Ba4 I2 Pt1 Te1 in P2/m | MACE-MPA-0 (machine-learned potential) (remark: without LO-TO splitting) | highest-frequency Γ mode without LO–TO splitting: 107 cm^-1
V5Zn2Al in I4/mmm | GGA-PBEsol (remark: doubtful: the cell is unstable against strain in DFT) | single-crystal elastic constant C11: 176.3 GPa | single-crystal elastic constant C12: 205.9 GPa | single-crystal elastic constant C13: 112.9 GPa | single-crystal elastic constant C33: 279.3 GPa | single-crystal elastic constant C44: 97.16 GPa
Au1 Cu1 Sc3 in P2/m | GGA-PBEsol | average DOS within approximately ±0.2 eV of the Fermi level: 1.050 states/eV per atom | Hill-averaged shear modulus G_H: 33.10 GPa | E_VRH: 87.96 GPa | Voigt-Reuss-Hill Poisson ratio ν_VRH: 0.329 | aggregate compressional wave velocity V_P: 4.478 km s⁻¹ | S-wave velocity of the polycrystalline material: 2.261 km s⁻¹
Hf1 O4 Si1 in Cmmm | DFT-LDA | electron effective mass m*: 0.52 m_0